Calculated properties

[DFT-HSE06] PdSeO4 in C2/c: calculated bandgap = 3.38 eV
[r²SCAN+D4] orthorhombic NH3 in P2_12_12_1, orthorhombic: formation enthalpy = -0.35 eV/atom
[phonons alone in r²SCAN, at 300 K] monoclinic Y3As2Te in C2/m, monoclinic: r2SCAN electron mean free path at 300 K = 11.4 nm
[DFT-r2SCAN] monoclinic NiCoAs2S2 in P2_1, monoclinic: largest local moment = 0.61 Bohr magnetons, saturation magnetization = 0.13 T, absolute value of the spin polarization at EF = 100 %, min(E_non-FM) − EFM = 18 meV per magnetic atom
[r²SCAN+rVV10] Hf3SnO8 in Immm: calculated bandgap = 3.43 eV
[r²SCAN+rVV10] Hf3N4 in Pnma: pressure coefficient of the mean refractive index = 1.40 10⁻³ per GPa, stress-optical constant C_max = 6.67 per TPa, largest longitudinal-mode acousto-optic figure of merit = 4.41 10⁻¹⁵ s³/kg, maximum Brillouin figure of merit n⁷p²/(ρv) = 529 10⁻⁹ m² s/kg
[DFT-HSE06] rhombohedral MnN in R3m, rhombohedral: formation enthalpy = -0.08 eV/atom
[strained cells' levels (r²SCAN, without spin-orbit coupling)] ZrSnSe4 in Imm2, temperature: 600, bands: hse06, carriers: holes, doping: 19: hole deformation potential = 1.5 eV
[r²SCAN+rVV10] ZnSnSbP in Cc: calculated min. direct gap = 0.59 eV
[r²SCAN, with independent particles] cubic Na2Pd6B in Fm-3m, cubic: optical constant k of the film at 365 nm = 2.31, real part of the film's complex refractive index at 365 nm = 1.50
[DFT-HSE06] hexagonal NaBeSb in P6_3/mmc, hexagonal: calculated min. direct gap = 2.13 eV
[DFT-r2SCAN] orthorhombic BaCu2As4(115) in Fddd, orthorhombic: workfunction = 4.26 eV